DFT results

## OS2Sr (Aea2)
MS1 results
remark: doubtful: the cell and its end members may not have kept one structure
mixing energy relative to SrS3 and SrO3 in the Aea2 structure: 51.80 meV atom⁻¹